With DFT (r2SCAN), we obtain for boron-doped silicon (Fd-3m) with a substitutional dopant concentration of 3.9×10²⁰ cm⁻³ (0.781 at.%) (periodically doped with neutral impurities, r2SCAN cell parameters from before doping, excluding SOC) (remark: the same calculation in HSE06 missed its lab check) a calculated bandgap shift of the undoped host with the same number of holes and a uniform compensating background of 0.008 eV, an optical effective mass of the undoped host with the same number of holes in a jellium background of 0.344 m₀ and an unscreened plasma energy of the pristine host with as many holes and a uniform compensating background charge of 1.25 eV.